With r2SCAN on r2SCAN+rVV10 geometries, we obtain for an O atom (bonded to C; O-C 1.15 Å) of intact adsorbed Cr(CO)6 on monoclinic HfO2(-111) hydroxylated to 2.3 bridged and 2.3 terminal OH groups/nm² (surface concentration Γ = 0.76 nm⁻²) (remark: a bond of the surface opens) an O Bader charge (ground state) of -1.15 e, a net Bader charge of the core-ionized oxygen atom, core-hole charge included of -0.68 e and a screening electrons gained by the adsorbate with the core hole (Bader count, which overstates charge transfer) of 0.16.